Calculated properties

Compound	Method	Remark	Standard deviation across sites of the lowest single-hop activation energy of F, charge +1 [eV]
low-density amorphous InGaZnO₄ (5.24 g/cm³) with one O atom replaced by F	HISS	a learned potential made the glass; not checked against measurements; a lower hop is often missed; one hop doesn't show how mobile it is	0.76